- LuBi3O6 in Cm, no. 8: r²SCAN+U mass density 9.12 g/cm3, energy above the convex hull of competing phases 49 meV atom⁻¹